Calculated properties

- amorphous SiO2 with 4.1 OH per nm², reaction O-H* + Hf(NMe2)4 → O-Hf(NMe2)3* + HNMe2 (Hf(NMe2)4 = tetrakis(dimethylamido)hafnium) at a full inhibitor layer of dichlorodimethylsilane (bound by SiMe2Cl2 + H* → SiC2H6Cl* + HCl; 2.8 per nm²), less one molecule per cell,, 1.45 nm² cell, gas at 10 Pa: transition-state theory on rev-vdW-DF2//r²SCAN+rVV10 (remark: not checked against measurements; from a constrained structure, not a true saddle; one patch of a glass that a learned potential made; the slab has a lower form; with estimated vibrations) log10 of the net rate per site in s⁻¹ at 150 °C, ignoring competing reactions -0.2, log10 of the net rate per site in s⁻¹ at 250 °C, ignoring competing reactions -1.2, log10 of the net rate per site in s⁻¹ at 350 °C, ignoring competing reactions -1.9